First-principles data

According to r2SCAN+U, AcCrO₆Te (P312) has an energy above hull of 0.0 meV/atom, a density of 6.61 g/cm³ and a formation energy with spin-orbit coupling of -2.414 eV/atom. At the r2SCAN meta-GGA level, O₇P₂PdSr (Imma) shows an energy above hull of 0.0 meV/atom, a cohesive energy of 5.32 eV/atom and a density of 4.09 g/cm³. At the r2SCAN meta-GGA level, Nb₅Ru₆Sn (Immm) shows a permittivity at 633 nm (ε1) of 11 and a permittivity at 633 nm (ε2) of 34. At the HSE06 hybrid DFT level, Tl3Tm2YS6 (C2/m) (remark: 4f levels left out) shows a theoretical least direct gap of 2.52 eV, a theoretical band gap with spin-orbit coupling of 1.80 eV and a theoretical least direct gap with spin-orbit coupling of 2.30 eV. At the r2SCAN meta-GGA level, F₆KNaPd (P312) shows a mean Bader basin volume (K) of 20.5 Å³, a mean Bader basin volume (Na) of 8.3 Å³, a mean Bader basin volume (Pd) of 10.4 Å³ and a mean Bader basin volume (F) of 17.0 Å³. At the r2SCAN meta-GGA level, Fe₂LaSi₂Y (P4mm) shows a plasma frequency of 1.80 eV, a rms Fermi velocity of 1.89 ×10⁵ m/s, a resistivity times mean free path of 32.8 ×10⁻¹⁶ Ω m², a lowest plasma frequency of 1.68 eV, a highest plasma frequency of 2.01 eV and a resistivity times mean free path along best axis of 26.9 ×10⁻¹⁶ Ω m². At the r2SCAN meta-GGA level, Bi₂In₅Sn₄ (C2/m) shows a width of hyperbolic range of 0.00 eV and a mean interband ε2 from 800 to 2500 nm of 96. At the r2SCAN meta-GGA level, Al₄Au₃Y₂Zn (P4̄m2) shows a volume of 19.2 Å³/atom.